{"formula": "W2S3Se", "sg": "P21/m", "case": "sheet, 2 layers", "xc": "HSEsol", "calculated smallest direct gap [eV]": 2.143}
{"formula": "TiNbSi4", "sg": "Amm2", "xc": "PBE", "density of states within about 0.4 eV of the Fermi level [states/eV per atom]": 0.413}